surface reaction (CH$_{3}$)$_{3}$CNH$_{2}$_ads → (CH$_{3}$)$_{3}$CNH_ads + H_ads on Mo(110) with 2.7 × 10¹⁴ cm⁻² of preadsorbed CH$_{2}$CHCH$_{2}$, in-plane cell area 1.12 nm² by optB88-vdW//rev-vdW-DF2 (remark: the same calculation in rev-vdW-DF2 missed its lab check on clean surfaces' barriers; the barrier may be too high, as the path starts above the reactants' lowest state) → E$_{a}$ from the adsorbed reactant 0.89 eV, transition-state destabilisation relative to the clean surface, both energies referenced to the gas (positive = less stable) 0.50 eV
bare Ru(0001), band of the umbrella of CH3 bonded to C (one mode per cell) at the reacting site before the step Et* + H* → C2H6 (earlier: C2H6 dissociates at a bond to H), 1.0 nm² cell by r2SCAN+rVV10 (remark: not checked against measurements) → surface-normal component of the infrared intensity per cell 0.5 km/mol
grain boundary diffusion of Cu along the Σ7 (321)[-111] symmetric tilt boundary in fcc Rh by DFT-PBEsol (remark: the same calculation in r2SCAN missed its lab check; may depend on the cell's width) → minimum activation energy over directions, referenced to bulk diffusion -1.73 eV, ΔQ + E$_{seg}$ for the direction of lowest activation energy, with ΔQ = Q$_{gb}$ − Q$_{bulk}$ -1.99 eV
amorphous In-Ga-O with In:Ga = 1:2, In atom (with a share of the trapped electrons; neighbours O at 2.16, 2.23, 2.31, 2.31 and 2.51 Å; nearest metal Ga at 2.61 Å; 3.75 Å from the defect) at interstitial H (charge -1; as a hydroxyl; nearest metals Ga at 2.3 Å, In at 2.5 Å, In at 2.5 Å, In at 2.8 Å and Ga at 3.1 Å) by DFT-r2SCAN (remark: not checked against measurements; a learned potential made the glass; metals trap two of the electrons, and in HSE06 such forms are almost never as stable as charge +1; includes a lasting rearrangement of the glass; without the cell's charged background, about 0.2 eV higher per unit of positive charge; with the core hole its sign may differ) → In 1s BE shift (initial state only) vs. mean In BE of the defect-free film 0.16 eV, initial-state indium 1s core-electron binding energy minus that of the same atom without the defect 0.46 eV